amorphous InGaZnO4, O atom (bonded to 1 In, 1 Ga and 1 Zn; 3.17 Å from the defect) at an O vacancy (charge 0; the missing O was bonded to 1 In, 1 Ga and 1 Zn; nearest metals Zn at 1.6 Å, Ga at 1.9 Å, In at 1.9 Å, Ga at 2.6 Å and Ga at 3.0 Å) by LAK on r2SCAN geometries (remark: such values missed their lab check; a learned potential made the glass) -> nuclear quadrupole coupling constant C_Q of ¹⁷O 4.75 MHz